- orthorhombic strontium zinc oxide (SrZnO<sub>2</sub>) in #62, (101) surface plane: DFT (r2SCAN) surface energy 0.92 J/m²
- trigonal Pt<sub>7</sub>AuO<sub>15</sub>F in #144: B3LYP formation energy -0.39 eV per atom
- Zr5Hg4C2N2 in R-3m: DFT (r2SCAN) computed band gap 0.00 eV
- tetragonal RbTa<sub>8</sub>B<sub>2</sub>Te<sub>8</sub> in #83: DFT (r2SCAN) formation energy -0.60 eV per atom
- HeLu12N6 in P-6m2: DFT (r2SCAN) (remark: the magnetic order is undecided) largest atomic moment 0.29 μB, magnetisation 0.09 T, size of the spin polarisation at Fermi level 7 %, lead of parallel spins over the best other order -0.2 meV per magnetic atom
- orthorhombic Lu<sub>3</sub>Ru<sub>2</sub>In intermetallic in #63: rev-vdW-DF2 magnetic moment 0.00 μB per atom
- orthorhombic Zr<sub>4</sub>Si<sub>5</sub>Se in #63: DFT (r2SCAN) spin polarisation of the current, negative for the minority spin 0.00 %
- orthorhombic aluminum titanium oxide (Al<sub>2</sub>TiO<sub>5</sub>) in #62: DFT (r2SCAN) magnetic moment 0.00 μB per atom
- Na11AgBiNb3O16 in Cm, neutral O vacancy, O-rich: r²SCANh formation energy 2.09 eV
- orthorhombic RuSO<sub>4</sub> in #63: hybrid DFT (HSE06) magnetic moment 0.00 μB per atom
- pyroxene-type BiGaO<sub>3</sub>, V<sub>Ga</sub><sup>×</sup>, gallium-rich environment: DFT (r2SCAN) formation energy 7.72 eV
- monoclinic ordered Ga<sub>0.5</sub>Al<sub>0.5</sub>P<sub>6</sub>N<sub>11</sub> in #6: r²SCAN+rVV10 density 3.64 g/cm³, energy above competing phases -2 meV/atom, cohesive energy 4.89 eV/atom
- trigonal WONH in #156: hybrid DFT (HSE06) computed least direct gap 3.31 eV
- orthorhombic molybdenum phosphide (Mo<sub>2</sub>P) in #62, (100) surface plane: DFT (r2SCAN) work function 4.13 eV
- FeSi-type CoSi, dilute limit of Zn doping: DFT (r2SCAN) heat of solution of Zn on Si's site 0.28 eV, heat of solution of Zn on Si's site at saturation 0.40 eV, change of volume by one atom of Zn on Si's site 3.4 Å³
- Ag8Al6RhHfF32 in P-1, (-121) surface: DFT (r2SCAN) (remark: may be polar) surface energy 0.54 J/m²
- orthorhombic Sr<sub>5</sub>NiPd<sub>3</sub>Zn intermetallic in #36: DFT (r2SCAN) shear modulus 19 GPa, Young's modulus 48 GPa
- W2NiPt3 in P21/m, neutral Ni vacancy: DFT (r2SCAN) change of the net moment by a vacancy 0.00 μB
- tetragonal barium erbium iridium silicide (BaEr<sub>3</sub>Ir<sub>7</sub>Si<sub>7</sub>) in #129: DFT (r2SCAN) (remark: 4f moments left out) magnetic moment 0.00 μB per atom
- Na4Ca2GeSe2 in P-3m1: DFT (r2SCAN) formation energy -1.08 eV per atom
- Ni2CuGe3 in Cmmm: DFT (r2SCAN) shear modulus 53 GPa, Young's modulus 141 GPa
- NaCe2Y5Th2N10 in P3m1, compare: mixture: DFT-PBEsol volume in PBEsol 15.31 Å³ per atom, formation energy in PBEsol -1.579 eV per atom, largest moment on an atom in PBEsol 0.15 μB
- rhombohedral potassium vanadium sulfide (KV<sub>4</sub>S<sub>8</sub>) in #160, (10-17) surface plane: DFT (r2SCAN) surface energy 0.18 J/m²
- tetragonal molybdenum oxide (MoO<sub>2</sub>) in #87: r²SCAN+U largest atomic moment 1.17 μB, magnetisation 0.53 T, lead of parallel spins over the best other order 34 meV per magnetic atom
- tetragonal beta-Bi<sub>2</sub>O<sub>3</sub>: QSGW with the vertex band gap by QSGW with the vertex 3.56 eV, least direct gap by QSGW with the vertex 3.56 eV; vs experimental value: band gap = 2.58 eV (β, indirect), band gap = 2.58 eV (β, tetragonal)
- cubic V<sub>4</sub>Mn<sub>3</sub>Fe intermetallic in #229, (110) surface plane: DFT (r2SCAN) surface energy 2.28 J/m²
- HgCd in P63/mmc: r²SCAN+rVV10 volume 22.5 Å³ per atom
- tetragonal Be<sub>3</sub>N<sub>4</sub>Te in #121: DFT (r2SCAN) density 4.80 g/cm³, cohesive energy 4.59 eV/atom
- Zn3Be4O7 in P21: a fit to the RPA's screening (on r²SCAN's bands) inverse range of the screening 1.47 Å⁻¹
- Li2CdSiSe4 in P21: hybrid DFT (HSE06) computed least direct gap 3.45 eV, computed band gap with spin-orbit coupling 3.32 eV
- ZrSiN in P4/nmm: DFT (r2SCAN) density 5.36 g/cm³, energy above competing phases 351 meV/atom, cohesive energy 6.06 eV/atom, states at Fermi level 0.29 per eV per atom
- orthorhombic NaCuHgHfO<sub>4</sub> in #57: hybrid DFT (HSE06) computed band gap 3.22 eV